Calculated properties

When the (001) surface of YbAuIn2 (space group Cmcm) (15.0 Å film) is calculated with MS-PBEl (remark: doubtful), the mean density of states in a window of roughly ±0.2 eV centred on E_F is 0.463 states/eV per atom. We ran r2SCAN meta-GGA on the (001) surface of NbSi (space group P213) (10.0 Å film) and found that its mean density of states in a window of roughly ±0.2 eV centred on E_F is 0.518 states/eV per atom. When the (110) surface of TiVCrMn (space group F-43m) (6.2 Å film) is calculated with DFT (PBEsol) (remark: doubtful), the mean density of states in a window of roughly ±0.2 eV centred on E_F is 1.278 states/eV per atom, the near-E_F spin polarization is -15.23 % and the maximum site-projected spin moment is 1.512 μB. We ran r2SCAN meta-GGA on CuPd4(110) (space group I4/mmm, #139) (film thickness 7.7 Å) and found that its mean density of states in a window of roughly ±0.2 eV centred on E_F is 1.471 states/eV per atom.